We ran MS-B86bl on monoclinic RuCuAl₄ (C2/m) ([100] axis strained uniaxially by +3%) and found that its near-Fermi-level density of states (DOS, window half-width ≈ 0.2 eV) is 0.245 states/eV per atom.
When hexagonal Ca₃Au₂AgTl₃ (P6̄2m) (-1.5% (0001) biaxial strain) is calculated with TM (remark: doubtful), the near-Fermi-level density of states (DOS, window half-width ≈ 0.2 eV) is 0.564 states/eV per atom.